Computed values

Within GGA-PBE, MgHg3S2O2 (No. 156) is found to have a volume of 21 Å^3/atom.
A nanosheet of TaMoS4 was studied in r²SCAN, where its E_vac − EF equals 6.1 eV.
Within GGA-PBEsol, the (010) face of Si4C3Ge (No. 8) (4.8 Å thick film) is found to have a DOS near EF (about ±0.2 eV) of 0.316 states/eV per atom.
Within HSE06@PBE, Zn2SeTe (No. 156) is found to have a calculated band gap Eg of 1.3 eV. Experiment gives ZnSe0.5Te0.5 (alloy, F-43m) a band gap of 2.12 eV.
Within GLLB-SC, the (010) face of Ga2AlPAs2 (No. 44) (6.0 Å thick film) is found to have a calculated smallest direct gap of 1.576 eV.
Within PBE+D3(BJ), a nanosheet of Bi2Sb2Se3TeS2 (No. 6) (2 monolayers) is found to have a calculated smallest direct gap of 0.441 eV.
The (110) surface of SnGe (F-43m) (4.3 Å film, hydrogen-capped) was studied in GGA-PBE, where its EA equals 3.4 eV.
Within GGA-PBEsol, the neutral I vacancy (VI) in vacancy-ordered double perovskite rubidium hexaiodoplatinate (36 atoms/cell) is found to have an average outward breathing displacement of the defect's nearest neighbours of 0.051 angstrom and a largest host-atom relaxation distance of 0.193 angstrom.
Within PW91, the (001) face of α-cristobalite silica (No. 92) (8.8 Å thick film) is found to have an EA of 3.9 eV. When SiO2 (phase not stated) is measured, the electron affinity is 0.9 eV.
Within r²SCAN, LiI3O8 (No. 81) is found to have a volume of 15 Å^3/atom.
The (11-20) face of Al2SbP (No. 160) (4.1 Å thick film) was studied in MACE-MPA-0 (machine-learned potential), where its surface energy σ equals 0.5 J/m^2.
Within MACE-MPA-0 (machine-learned potential), ScAlIn2O6 (Cm) (remark: doubtful: this method may have relaxed the cell to another structure than the given one) is found to have an isotropic shear modulus μ (Hill approximation) of 47.92 GPa, a VRH-averaged elastic modulus E of 119.1 GPa and a maximum phonon frequency at Γ (simulation cell) of 741.6 cm-1.
Within GGA-PBEsol, a neutral As-on-Ni antisite (next to 3 As and 3 Se) in Ni4As3Se5 (R3) (24-atom cell, from the pure elements) is found to have an energy of formation of 1.7 eV.
HfScW2Mo2 (Imm2) was studied in AM05 (remark: doubtful: it includes the strain energy of another functional's geometry), where its formation energy from the elements equals 0.0 eV atom⁻¹.
Within GGA-PBEsol, a (101) film of CaCo2As2 (about 7 Å thick (on the ordered crystal's own axes), with Sb for the outermost As) is found to have an E_vac − EF of 4.4 eV.
Within r²SCAN, substitutional Ge on the P site (GeP) in NaCl-type erbium phosphide (12.5% Ge-doped) (remark: doubtful: the cells may be in different spin or electronic states, so their differences needn't come from the stated change) is found to have a DOS near EF (about ±0.4 eV) of 0.860 states/eV per atom, a spin polarization near the Fermi level of -62.93 %, a total spin magnetic moment of the cell of 23.54 μ_B and a highest spin magnetic moment among all atomic sites of 2.948 μ_B.